{"compound": "surface formed by adsorbing HCl on bare rutile TiO2(110) at an areal density of 1.7 nm⁻²", "system": "1.15 nm² cell", "method": "r²SCAN+rVV10", "remark": "from a provisional projection; sensitive to the slab's thickness", "average ICOHP of the Cl-Ti bonds for added Cl coordinated to 1 Ti [eV]": -4.35, "average Cl–Ti ICOBI of added Cl atoms coordinated to 1 Ti": 0.89}